First-principles data

[DFT-PBEsol] single copper adatom on Al(111) whose surface layer is a quarter Bi (remark: not checked against measurements; a lower route may have been missed; the adatom is metastable, as it's lower once it enters or rearranges the surface; the adatom is partly embedded, or the surface buckles under it; the added element's arrangement is assumed): Ed (hopping, easiest direction) = 0.646 eV
[r²SCAN+rVV10] a single Rh adatom on monolayer MoSe2 (remark: this method missed its lab check on barriers): Ed (hopping, easiest direction) = 0.849 eV
[r²SCAN+rVV10] Mo/1T-HfSe₂ monolayer (single adatom) (remark: this method missed its lab check on barriers; assumes that the spin changes freely along the path): Ed (hopping, easiest direction) = 1.165 eV
[r²SCAN+rVV10] lone Al ad-atom on Ir(110) (remark: this method missed its lab check on barriers; the program warned about an electronic state; the slab's magnetism may be an artefact): Ed (hopping, easiest direction) = 0.310 eV, hopping diffusion barrier along the second easiest direction = 1.336 eV, surface exchange barrier = 0.949 eV
[RPBE] single copper adatom on Ta(110) whose surface layer is a quarter Cr (remark: not checked against measurements; the added element's arrangement is assumed): Ed (hopping, easiest direction) = 0.498 eV, surface exchange barrier = 1.465 eV
[RPBE] single W adatom on one pseudomorphic layer of Ru grown on Pt(111) (remark: not checked against measurements; the adatom is metastable, as it's lower once it enters or rearranges the surface; the added element's arrangement is assumed): Ed (hopping, easiest direction) = 0.433 eV, surface exchange barrier = 0.550 eV
[r²SCAN+rVV10] a single O adatom on Zr(0001) (remark: this method missed its lab check on barriers; the slab's magnetism may be an artefact): Ed (hopping, easiest direction) = 0.838 eV
[HSE06//r²SCAN+rVV10] Ge/1T-SnS₂ monolayer (single adatom) (remark: the same calculation in r2SCAN+rVV10 missed its lab check on barriers; may depend on the cell and k-mesh): Ed (hopping, easiest direction) = 0.328 eV
[HSE06//r²SCAN+rVV10] isolated Rh atom adsorbed on bare α-SiO₂(0001) terminated by Si–O–Si siloxane bridges (remark: the same calculation in r2SCAN+rVV10 missed its lab check on barriers; the adatom is metastable, as it's lower once it enters or rearranges the surface; it may sink or react before it hops; assumes that the spin changes freely along the path; functionals disagree on its spin): Ed (hopping, easiest direction) = 0.027 eV, hopping diffusion barrier along the second easiest direction = 0.066 eV
[r²SCAN+rVV10] a single P adatom on Au(100) (remark: this method missed its lab check on barriers): Ed (hopping, easiest direction) = 0.957 eV
[r²SCAN+rVV10] isolated Ag adatom on Cu(111) under 3% biaxial compressive strain (remark: not checked against measurements): Ed (hopping, easiest direction) = 0.029 eV
[r²SCAN+rVV10] single cobalt adatom on Mo(110) whose surface layer is a quarter Au (remark: not checked against measurements; functionals disagree on its spin; the added element's arrangement is assumed): Ed (hopping, easiest direction) = 0.791 eV, surface exchange barrier = 0.555 eV
[r²SCAN+rVV10] a single Cu adatom on two layers of pseudomorphic Cu on W(110) (remark: not checked against measurements; the search for paths was incomplete; a lower route may have been missed; it may sink or react before it hops; a saddle lies slightly off the traced path; the adatom is partly embedded, or the surface buckles under it; the added element's arrangement is assumed): Ed (hopping, easiest direction) = 0.330 eV
[r²SCAN+rVV10] a single Ge adatom on Ru(0001), with a full layer of H in fcc hollows (remark: this method missed its lab check on barriers): Ed (hopping, easiest direction) = 0.887 eV
[rev-vdW-DF2] a single Ru adatom on monolayer WS2 under 1.5% of biaxial tension (remark: the same calculation in r2SCAN+rVV10 missed its lab check on barriers): Ed (hopping, easiest direction) = 1.106 eV
[r²SCAN+rVV10] single Pb adatom on bare Ti-terminated TiN(111) (remark: this method missed its lab check on barriers; the program warned about an electronic state; the slab's magnetism may be an artefact): Ed (hopping, easiest direction) = 0.067 eV
[r²SCAN+rVV10] a single Ni adatom on Os(0001) (remark: this method missed its lab check on barriers): Ed (hopping, easiest direction) = 0.374 eV
[r²SCAN+rVV10] Ti adatom on bare InP(110) (remark: this method missed its lab check on barriers; the adatom is metastable, as it's lower once it enters or rearranges the surface; it lies within the top layers, so is no ordinary adatom; assumes that the spin changes freely along the path): Ed (hopping, easiest direction) = 0.887 eV, hopping diffusion barrier along the second easiest direction = 1.827 eV
[RPBE] H adatom on bare ZrN(100) (remark: the same calculation in r2SCAN+rVV10 missed its lab check on barriers; the program warned about an electronic state): Ed (hopping, easiest direction) = 0.332 eV
[RPBE] Ru adatom on pseudomorphic 2 ML Co/Rh(111) (remark: not checked against measurements; it's partly embedded in the top layer; functionals disagree on its spin; the added element's arrangement is assumed): Ed (hopping, easiest direction) = 0.251 eV, surface exchange barrier = 0.506 eV
[rev-vdW-DF2] single Mo adatom on graphene under 3% of biaxial tension (remark: the same calculation in r2SCAN+rVV10 missed its lab check on barriers; assumes that the spin changes freely along the path; functionals disagree on its spin): Ed (hopping, easiest direction) = 0.383 eV
[DFT-PBEsol] lone Ge ad-atom on Ti(0001) (remark: the same calculation in r2SCAN+rVV10 missed its lab check on barriers; the program warned about an electronic state): Ed (hopping, easiest direction) = 0.043 eV
[RPBE] lone C ad-atom on Pd(100) (remark: the same calculation in r2SCAN+rVV10 missed its lab check on barriers; the saddle lies beneath the surface; the program warned about an electronic state; the slab's magnetism may be an artefact): Ed (hopping, easiest direction) = 1.024 eV
[HSE06//r²SCAN+rVV10] a single Hf adatom on bare β-Si3N4(0001) (remark: the same calculation in r2SCAN+rVV10 missed its lab check on barriers; the adatom is metastable, as it's lower once it enters or rearranges the surface; it may sink or react before it hops; the surface is metastable, as it has a lower form): Ed (hopping, easiest direction) = 2.676 eV